First-principles data

## RbOsF6 (space group R-3m)
HSE12 results
elastic constant C44: 4.64 GPa
largest spin moment on one atom: 1.748 μB
Poisson's ratio (Hill average): 0.303
longitudinal speed of sound in a polycrystal: 2.158 km/s
transverse speed of sound in a polycrystal: 1.147 km/s
elastic Debye temperature: 146.8 K

## Na2BaPtO4 (space group I-4m2)
HSE06 hybrid DFT results
elastic constant C44: 21.16 GPa
Poisson's ratio (Hill average): 0.291
longitudinal speed of sound in a polycrystal: 4.274 km/s
transverse speed of sound in a polycrystal: 2.321 km/s
elastic Debye temperature: 310.4 K

## Fe2Co2Al (space group R-3m)
EAM (force field) results
elastic constant C44: 59.12 GPa
Poisson's ratio (Hill average): 0.307
longitudinal speed of sound in a polycrystal: 5.850 km/s
transverse speed of sound in a polycrystal: 3.090 km/s
elastic Debye temperature: 448.2 K

## V2Ru3Zn (space group P4/mmm)
HSE06 hybrid DFT results
elastic constant C44: 125.1 GPa
Poisson's ratio (Hill average): 0.274
longitudinal speed of sound in a polycrystal: 6.509 km/s
transverse speed of sound in a polycrystal: 3.632 km/s
elastic Debye temperature: 508.6 K

## Ge7S5SeTe (space group R3m)
MACE-MPA-0 (machine-learned potential) results
elastic constant C44: 21.33 GPa
Poisson's ratio (Hill average): 0.307
longitudinal speed of sound in a polycrystal: 3.513 km/s
transverse speed of sound in a polycrystal: 1.852 km/s
elastic Debye temperature: 218.2 K

## PtAg2Cu4 (space group I4/mmm)
MACE-MPA-0 (machine-learned potential) results
elastic constant C44: 64.83 GPa
Poisson's ratio (Hill average): 0.338
longitudinal speed of sound in a polycrystal: 4.062 km/s
transverse speed of sound in a polycrystal: 2.011 km/s
elastic Debye temperature: 267.9 K

## PdAgZn2 (space group Fm-3m)
GGA-PBEsol results
elastic constant C44: 76.34 GPa
Drude plasma energy (mean over directions): 8.803 eV
resistivity times mean free path, ρλ (mean over directions): 7.569 10⁻¹⁶ Ω m²
Poisson's ratio (Hill average): 0.401

## ReAlPb (space group I4mm)
PET-OMat-S (machine-learned potential) results
elastic constant C44: 90.37 GPa
Poisson's ratio (Hill average): 0.216
longitudinal speed of sound in a polycrystal: 4.161 km/s
transverse speed of sound in a polycrystal: 2.504 km/s
elastic Debye temperature: 314.0 K